DFT results

[r²SCAN+U+rVV10] potassium manganese plutonium bromide KMnPuBr6 in P-31c: formation energy from the elements = -1.70 eV/atom
[DFT-r2SCAN] intermetallic La2Au3Zn4Ga in P-4m2: atomic volume = 20.4 Å³ per atom
[DFT-r2SCAN] intermetallic Ti2MoAl in P4/mmm: Drude plasma frequency = 4.12 eV, rms electron group velocity at EF = 4.25 ×10⁵ m/s, resistivity–mean free path product (ρλ) = 12.8 ×10⁻¹⁶ Ω m², smallest principal plasma frequency = 3.36 eV, maximum plasma energy ħω_p = 4.45 eV, product of bulk resistivity and mean free path (ρ0λ) along the optimal axis = 11.3 ×10⁻¹⁶ Ω m²
[DFT-r2SCAN] calcium platinum zinc germanide Ca2PtZn3Ge4 in P-4m2: atomic volume = 18.9 Å³ per atom